Computed values

[TASK] near-interface W_Ga with added H in a-SiO2/a-InGaZnO4 (model 2), depth in a-InGaZnO4 = 2.5 Å, relative to interface 1 (remark: one site in one model; the glass itself may hold the carrier; the passivant doesn't stay bonded at the defect; includes a wider rearrangement of the stack; its depth differs with its charge; the same calculation in HSE06 missed its lab check): E(+1/0) − EV, with EV of amorphous InGaZnO4 = 2.22 eV
[r²SCAN] oxygen-vacancy–hydrogen complex near the interface of an amorphous Al2O3 film on amorphous InGaZnO4, depth in a-InGaZnO4 = 6.6 Å, relative to interface 2 (remark: one site in one model; one charge is only metastable; the passivant doesn't stay bonded at the defect; includes a wider rearrangement of the stack; the same calculation in HSE06 missed its lab check): E(+3/+2) − EV, with EV of amorphous InGaZnO4 = 2.66 eV